Simulation summary

BaZnO (I4/mmm)
functional: r²SCAN
heat of formation: -1.54 eV atom⁻¹

hexagonal Ni<sub>3</sub>PdP<sub>2</sub> (P-62m, no. 189)
functional: r²SCAN
heat of formation: -0.48 eV atom⁻¹

AcSbS3 (Pnma), no spin
functional: r2SCAN+rVV10
heat of formation: -1.44 eV atom⁻¹

tetragonal Ta<sub>2</sub>RhZn (P4/nmm, no. 129), NM calculation
functional: r²SCAN
heat of formation: -0.36 eV atom⁻¹

hexagonal MgV<sub>3</sub>N<sub>4</sub> (P6<sub>3</sub>/mmc, no. 194)
functional: r²SCAN
heat of formation: -1.23 eV atom⁻¹

monoclinic K<sub>4</sub>FeTe<sub>3</sub> (P2<sub>1</sub>/m, no. 11)
functional: r2SCAN+rVV10
heat of formation: -0.94 eV atom⁻¹

B5C36N5 (P1)
functional: r²SCAN
heat of formation: -0.25 eV atom⁻¹

hexagonal ReB<sub>2</sub> (P6<sub>3</sub>/mmc, no. 194)
functional: r²SCAN
heat of formation: -0.42 eV atom⁻¹

tetragonal RuNb<sub>2</sub>O<sub>6</sub> (P4<sub>2</sub>/mnm, no. 136)
functional: r²SCAN
heat of formation: -2.38 eV atom⁻¹

TiCu3Au2 (P63/mmc)
functional: r²SCAN
heat of formation: -0.08 eV atom⁻¹

tetragonal Rh<sub>3</sub>V<sub>2</sub>O<sub>10</sub> (P-42<sub>1</sub>m, no. 113)
functional: r2SCAN+rVV10
heat of formation: -1.70 eV atom⁻¹

FeBeSi (P4/nmm)
functional: r²SCAN
heat of formation: -0.06 eV atom⁻¹